PET-MAD-S 1.6 (machine-learned potential) predicts that Al3As2Sb (No. 156) has a bulk modulus of 61 GPa.
PET-OMat-S (machine-learned potential) gives TaNb (No. 221) a bulk modulus of 177 GPa.